Computed values

When MnCoAlB₂ (Cmcm) is calculated with r2SCAN (remark: the magnetic order is undecided), the net magnetic moment μ is 0.56 Bohr magnetons per atom.